At the PET-OMat-S (machine-learned potential) level, Al1 Co1 Cu3 Ta1 [R3m, no. 160] shows a highest zone-centre vibration of the computed cell of 391.3 cm⁻¹.
According to SevenNet-l3i5 (machine-learned potential), C8 Si4 Ta3 Zr1 [P1, no. 1] has a highest zone-centre vibration of the computed cell of 808.1 cm⁻¹ and an energy of mixing from TaSiC2 and ZrSiC2 in the Cm structure of -14.03 meV/atom.
At the DFT (LDA) level, Ga1 O3 Y1 [R-3c, no. 167] shows a highest zone-centre vibration of the computed cell of 732.2 cm⁻¹.
At the GFN1-xTB (tight binding) level, Al10As8BiP [P-4] shows a highest zone-centre vibration of the computed cell of 383.2 cm⁻¹ and an energy of mixing from Al5As4Bi and Al5As4P in the I-4 structure of 9.687 meV/atom.
According to DFT (r2SCAN), Al1 Ca2 Ga1 In2 Mg10 [C2, no. 5] has a highest zone-centre vibration of the computed cell of 286.1 cm⁻¹.
According to DFT (PBEsol), Ag1 Al1 O8 S1 Se1 [Cm, no. 8] has a highest zone-centre vibration of the computed cell of 1178 cm⁻¹.
According to SevenNet-l3i5 (machine-learned potential), Ca2 Mg1 O8 V2 [R-3m, no. 166] has a highest zone-centre vibration of the computed cell of 979.7 cm⁻¹.
According to DFT (PBEsol), Ga4 In1 Sb5 [Imm2, no. 44] has a highest zone-centre vibration of the computed cell of 216.6 cm⁻¹.
At the DFT (PBEsol) level, RuCd6 [Fm-3m] shows a highest zone-centre vibration of the computed cell of 196.0 cm⁻¹, a Poisson's ratio (Hill average) of 0.323, a longitudinal speed of sound in a polycrystal of 3.881 km/s, a transverse speed of sound in a polycrystal of 1.984 km/s and an elastic Debye temperature of 243.6 K.
According to DFT (PBEsol), In3 P2 Sb1 [I-4m2, no. 119] has a highest zone-centre vibration of the computed cell of 310.6 cm⁻¹.
At the SevenNet-l3i5 (machine-learned potential) level, Ag2 Ba1 Ge1 S1 Se3 [Cm, no. 8] shows a highest zone-centre vibration of the computed cell of 329.2 cm⁻¹.
According to MACE-MPA-0 (machine-learned potential), Hf3 O2 Zr1 [Imma, no. 74] has a highest zone-centre vibration of the computed cell of 449.9 cm⁻¹.
According to SevenNet-l3i5 (machine-learned potential), Y3Au3Ag3InGa2 [Imm2] has a highest zone-centre vibration of the computed cell of 167.2 cm⁻¹.
At the PET-OMat-S (machine-learned potential) level, Bi1 Ca6 N2 Sb3 Sc2 [C2, no. 5] shows a highest zone-centre vibration of the computed cell of 476.1 cm⁻¹ and an energy of mixing from Ca3ScNSb2 and Ca3ScNBi2 in the Immm structure of 0.975 meV/atom.
At the SevenNet-l3i5 (machine-learned potential) level, perovskite KUO₃ shows a highest zone-centre vibration of the computed cell of 676.8 cm⁻¹.
At the PET-OMat-S (machine-learned potential) level, Tl2MnBr4Cl2 [I4/mmm] shows a highest zone-centre vibration of the computed cell of 339.5 cm⁻¹.
According to DFT (PBEsol), Ga1 S4 Tl3 [I422, no. 97] has a highest zone-centre vibration of the computed cell of 298.3 cm⁻¹.
According to DFT (PBEsol), Ba1 Ni2 O6 Sr1 [P-6m2, no. 187] has a highest zone-centre vibration of the computed cell of 654.5 cm⁻¹.
At the DFT (PBEsol) level, O3 Pb1 Sn1 [P4mm, no. 99] shows a highest zone-centre vibration of the computed cell of 760.0 cm⁻¹.
According to DFT (PBEsol), Ag3 K1 S4 Zr1 [P-43m, no. 215] has a highest zone-centre vibration of the computed cell of 396.8 cm⁻¹, a Poisson's ratio (Hill average) of 0.406, a longitudinal speed of sound in a polycrystal of 3.465 km/s, a transverse speed of sound in a polycrystal of 1.375 km/s and an elastic Debye temperature of 156.4 K.
At the MACE-MPA-0 (machine-learned potential) level, O4 Se1 Te1 [C222₁, no. 20] shows a highest zone-centre vibration of the computed cell of 741.6 cm⁻¹.
According to hybrid DFT (HSE06), Zr2MoSi2 [P4/mbm] has a highest zone-centre vibration of the computed cell of 453.3 cm⁻¹.
According to MACE-MPA-0 (machine-learned potential), Rb2PuO2Br4 [C2/m] has a highest zone-centre vibration of the computed cell of 986.2 cm⁻¹.
At the MEAM (force field) level, Co3NiMn4 [Im-3m] shows a highest zone-centre vibration of the computed cell of 282.0 cm⁻¹ and an energy of mixing from NiMn and CoMn in the Pm-3m structure of 17.72 meV/atom.